Computed values

Task: estimate the WC result for TaFe₆Zn [P4/mmm, #123].
Answer: net magnetic moment 1.45 μB per atom

Task: estimate the AM05 result for MnAl2TiO6 [R3] (remark: not the ground state).
Answer: net magnetic moment 0.50 μB per atom

Q: What does LDA give for MnAuCoGe [F-43m] (on the lattice of MnRhCoGe)?
A: The net magnetic moment is 0.95 μB per atom.

Task: estimate the PBEsol result for Ce2S2Te [P-3m1].
Answer: net magnetic moment 0.40 μB per atom

Task: estimate the r²SCAN+D3(BJ) result for C12H16Cl2CuN4O2 [P-1].
Answer: net magnetic moment 0.03 μB per atom

Q: What does LDA give for Mn₃N [P6₃22, #182] (+1.6% isotropic strain within the (10-10) plane)?
A: The net magnetic moment is 1.87 μB per atom.

Q: What does rVV10 give for NpSi2 [C2/c] (+3% biaxial strain in the (010) plane)?
A: The net magnetic moment is 0.00 μB per atom.

Task: estimate the LDA result for CuMoF₆ [R-3, #148].
Answer: net magnetic moment 0.12 μB per atom

Task: estimate the PBEsol+SOC result for CmPt₂ [Fd-3m, #227] (at a pressure of 12 GPa).
Answer: net magnetic moment 2.18 μB per atom

Task: estimate the r2SCAN result for Rh₆CuNiAl₄ [I4/mmm, #139] (+2.4% isotropic strain within the (001) plane).
Answer: net magnetic moment 0.15 μB per atom

Task: estimate the LDA+U result for PbSrCrSnO₆ [F-43m, #216].
Answer: net magnetic moment 0.20 μB per atom

Task: estimate the PBEsol result for KVSe₂O₈ [C2/m, #12] (cell parameters taken from KVS₂O₈).
Answer: net magnetic moment 0.17 μB per atom